DFT results

Within HSE06, W_In–Li_Zn in IGZO [P2/m, no. 10] (Ga and Zn ordered in rows, charge 0, spin 1, on the In site with 6 O at a mean 2.19 Å, about C1 symmetry, nucleus: W with 6 O at 1.98 to 2.13 Å, part of the defect and with the most spin) (remark: transition-metal guests' couplings missed their lab check; sensitive to the k-mesh; much of the isotropic part may be the PAW potential's error; the PAW potential made test molecules' isotropic parts too large; rough, as it's sensitive to the k-mesh; the orbital term is left out, and may be large; the isotropic part lacks core polarization; in a test radical the isotropic part was over 25% off the all-electron value) is found to have an isotropic component of the ¹⁸³W hyperfine interaction of -106 MHz.